{"compound": "Mg3HfMn2N6", "space_group": "C2/m", "method": "DFT-r2SCAN", "remark": "not the ground state", "mean distance from Mn to its 6 nearest neighbours [Å]": 2.052}
{"compound": "Mn2CoBi3S6", "space_group": "C2/m", "method": "DFT-PBEsol", "mean distance from Mn to its 6 nearest neighbours [Å]": 2.297, "mean distance from Co to its 6 nearest neighbours [Å]": 2.245}
{"compound": "Al₂CrMnB₂", "space_group": "C2/m", "method": "DFT-PBEsol", "mean distance from Mn to its 6 nearest neighbours [Å]": 2.109, "mean distance from Cr to its 6 nearest neighbours [Å]": 2.120}
{"compound": "CoVMn₂Mo₂", "space_group": "C2/m", "method": "DFT-r2SCAN", "mean distance from Mn to its 6 nearest neighbours [Å]": 2.361, "mean distance from V to its 6 nearest neighbours [Å]": 2.335}